Simulation summary

crystal; space group; system; theory; remark; mean atomic volume [Å³/atom]
InAl5P3Sb3; P3m1; -; r2SCAN; -; 25.6
intermetallic Ba2Ca6Zn3Ag; I4mm; -; r2SCAN; -; 33.2
antifluorite Ca2Si; -; +1.5% [001] uniaxial strain; LDA; -; 29.0
Rb2MnF4; I4/mmm; -; r²SCAN+rVV10; not the ground state; 17.3
intermetallic Sc3Zr; Pm-3m; -; LDA; -; 21.9
TiCoAl; I4mm; -0.5% uniaxial strain along [001]; HISS; -; 13.1
ScAl2Si (scandium aluminum silicide); I4/mmm; -; r2SCAN; -; 16.6
Pb6S2Se3Te; P2/m; -; r2SCAN; -; 29.3